Compound  Symmetry  Functional  DOS near EF (about ±0.2 eV) [states/eV per atom]
HfTi3CN3  Pm-3m  BEEF-vdW  0.371